Calculated properties

formula & symmetry & case & theory & result \\
\hline
Ti3NbSe8 & P-6m2 & - & rev-vdW-DF2 & density of states within about 0.4 eV of the Fermi level 0.647 states/eV per atom \\
Ni2P & I4/mcm & - & PBEsol & density of states within about 0.4 eV of the Fermi level 0.598 states/eV per atom \\
Fe3Ga2Si4 & Cmcm & in the Fe3Al2Si4 lattice & SG4 & density of states within about 0.4 eV of the Fermi level 0.334 states/eV per atom \\
Ti2Ta2CoAl7 & Imm2 & -1.5% biaxial strain in the (001) plane, other dimensions held & PBEsol & density of states within about 0.4 eV of the Fermi level 0.580 states/eV per atom; spin polarisation near the Fermi level -1.41 %; largest spin moment on one atom 0.360 μB; energy relative to the unstrained cell 7.354 meV/atom; mean in-plane stress, positive in tension -5.199 GPa \\
Ca8Pd5AuZn2 & Fmm2 & Fmm2 order with 17% unlike pairs & HSE06 & density of states within about 0.4 eV of the Fermi level 0.366 states/eV per atom \\
SrCuNiP2 & F222 & I-4m2 ordering & optPBE-vdW & density of states within about 0.4 eV of the Fermi level 0.336 states/eV per atom \\
Hf3MnPd12 & P4/mmm & - & PBEsol & density of states within about 0.4 eV of the Fermi level 0.373 states/eV per atom; spin polarisation near the Fermi level 14.80 %; largest spin moment on one atom 4.016 μB \\
Na3Al3Ga2N6 & P-6 & - & revTPSS & density of states within about 0.4 eV of the Fermi level 0.226 states/eV per atom \\
TaMo3S2Se4Te2 & P3m1 & - & HSE06+D3(BJ) & density of states within about 0.4 eV of the Fermi level 0.231 states/eV per atom \\
PdGa5 & I4/mcm & +2.25% shear deformation between [110] and [001] & r2SCAN & density of states within about 0.4 eV of the Fermi level 0.236 states/eV per atom; energy relative to the unstrained cell 0.966 meV/atom; shear stress 0.782 GPa \\
TiSn3S2Se4Te2 & P3m1 & in the TiMo3S2Se4Te2 lattice & HSE06+D3(BJ) & density of states within about 0.4 eV of the Fermi level 0.451 states/eV per atom \\
Ti6C3N2 & C2/m & - & LDA (VWN) & density of states within about 0.4 eV of the Fermi level 0.364 states/eV per atom \\